compound  system  method  remark  result
a regular Si-O bond near the interface of Al2O3 on Si(001)  0.0 Å into the Si from interface 1, the upper (001) face of Si against Al2O3, total charge 0, reaction: Si-O + HF → Si-F + H-O  r2SCAN  one path at one site in one model; only H's modes are counted, with one too many at the saddle; not checked against measurements  zero-point correction to the forward barrier (with hydrogen) -0.042 eV; zero-point correction to the forward barrier (with deuterium) -0.030 eV; zero-point correction to the reverse barrier (with hydrogen) -0.075 eV; zero-point correction to the reverse barrier (with deuterium) -0.053 eV; zero-point correction to the reaction energy (with hydrogen) 0.033 eV; zero-point correction to the reaction energy (with deuterium) 0.023 eV
O vacancy near the amorphous Hf0.5Zr0.5O2/amorphous SiO2 interface  1.2 Å into the amorphous Hf0.5Zr0.5O2 from interface 1  HSE06  one site in one model; a nearby site is lower; a lower state of another sort isn't counted; a lower structure may be missing; this method missed its lab check  transition level above valence band of amorphous Hf0.5Zr0.5O2 (+2/0) 3.94 eV